PET-OMat-S (machine-learned potential) run on rhombohedral Cu5Ge (R32), +1.5% strain applied along the [11-20] axis finished: strain-induced change in total energy = 0.717 meV/atom, σ (uniaxial, tension positive) = 1.312 GPa